Calculated properties

crystal	space group	case	theory	effective mass of electrons [m_0]
Ba2O6PbTi	Amm2	biaxially strained by +1.5% in the (001) plane	TPSS	0.48